Al1 Ba1 O4 Pr1 [I4mm] by DFT-r2SCAN (remark: doubtful: the cell isn't fully relaxed) -> ΔH_f -3.37 eV/atom
C4H3FeO4P [Cc] by rev-vdW-DF2 (remark: doubtful: it includes the strain energy of another functional's geometry) -> ΔH_f -0.55 eV/atom
C1 Nb2 S1 Te1 [P3m1] by HSE06+D3(BJ) (remark: doubtful: it includes the strain energy of another functional's geometry) -> ΔH_f -0.89 eV/atom
Al2 Ge1 Ru2 Ta1 [I4/mmm] by MS0 (remark: doubtful: it includes the strain energy of another functional's geometry) -> ΔH_f -0.54 eV/atom
C2 Co1 Sc1 [P4/nmm] by DFT-PBEsol -> ΔH_f -0.42 eV/atom
Hf2NbGe2 [P4/mbm] by MS1 (remark: doubtful: it includes the strain energy of another functional's geometry) -> ΔH_f -0.74 eV/atom
Ag1 Ba4 Cu1 O8 Sb2 [I4/mmm] by DFT-r2SCAN -> ΔH_f -1.77 eV/atom
Ba1 Ni1 Sn2 [Cmcm] by DFT-r2SCAN -> ΔH_f -0.52 eV/atom
Fe1 O4 V1 [Cmmm] by DFT-r2SCAN (remark: doubtful: the cell may not be fully relaxed) -> ΔH_f -2.04 eV/atom; vs measured: Fe1 O4 V1 (P-1): formation enthalpy = -277.72 kcal/mol, or -2.0072 eV/atom (298 K)
Ag4 Br1 Cl2 I1 [Ama2] by DFT-PBEsol -> ΔH_f -0.37 eV/atom
Al2 Ge1 Ni2 Ta1 [I4/mmm] by MS0 (remark: doubtful: it includes the strain energy of another functional's geometry) -> ΔH_f -0.44 eV/atom
C8H6I4 [P-1] by r²SCAN+D4 -> ΔH_f -0.04 eV/atom
Au2 Be1 F4 [I-42m] by DFT-PBEsol -> ΔH_f -1.45 eV/atom
As2 Hf6 Pb1 [P3] by revTPSS (remark: doubtful: it includes the strain energy of another functional's geometry) -> ΔH_f -0.54 eV/atom
Ni1 Pd4 Ru4 [I4/mmm] by MACE-MPA-0 (machine-learned potential) -> ΔH_f 0.15 eV/atom
C1 Cl3 F3 Pb1 [C2/m] by DFT (LDA) (remark: doubtful: it includes the strain energy of another functional's geometry) -> ΔH_f -1.14 eV/atom
Ge1 Ir1 Pt1 Si1 [Pm] by SevenNet-0 (machine-learned potential) -> ΔH_f -0.59 eV/atom
Co3 Fe1 [I4/mmm] by SevenNet-l3i5 (machine-learned potential) -> ΔH_f -0.05 eV/atom
Al3 Ni1 Pt1 [P3m1] by DFT-HSE06 -> ΔH_f -0.91 eV/atom
Cu2 Ge4 La3 [C2/m] by vdW-DF2 (remark: doubtful: it includes the strain energy of another functional's geometry) -> ΔH_f -0.60 eV/atom
Cs3 O4 Sb1 [Imm2] by DFT-PBEsol -> ΔH_f -1.60 eV/atom
Cl4 Ge1 Mn1 [C2/m] by r²SCAN-L (remark: doubtful: it includes the strain energy of another functional's geometry) -> ΔH_f -1.10 eV/atom
Mn1 Ni5 Pt2 [Cmmm] by DFT (LDA) (remark: doubtful: it includes the strain energy of another functional's geometry) -> ΔH_f -0.05 eV/atom
Sr2ZrNbO6 [Fm-3m] by DFT-HSE06 -> ΔH_f -3.10 eV/atom
CuGeSbSe [R3m] by DFT-HSE06 (remark: doubtful: it includes the strain energy of another functional's geometry) -> ΔH_f -0.18 eV/atom
Mo2 Nb1 Se2 Te4 [P3m1] by rev-vdW-DF2 -> ΔH_f -0.45 eV/atom
Cu2 S1 Se3 Si1 Zn1 [Cc] by AM05 (remark: doubtful: it includes the strain energy of another functional's geometry) -> ΔH_f -0.33 eV/atom
Li1 Pt2 Ti1 [P4/mmm] by DFT-HSE06 (remark: doubtful: it includes the strain energy of another functional's geometry) -> ΔH_f -0.95 eV/atom
As1 Ba1 Pt2 [I-42d] by BEEF-vdW (remark: doubtful: it includes the strain energy of another functional's geometry) -> ΔH_f -0.78 eV/atom
AgAu2Sb [Pmmm] by SevenNet-l3i5 (machine-learned potential) (remark: doubtful: it relaxed to a cell whose proportions differ from the given one's by over 8%) -> ΔH_f 0.07 eV/atom
Mo2 Pt2 Ta3 Ti1 [I4mm] by mBEEF -> ΔH_f -0.50 eV/atom
C3 Nb1 Ti1 W2 [Cm] by RPA@r²SCAN -> ΔH_f -0.47 eV/atom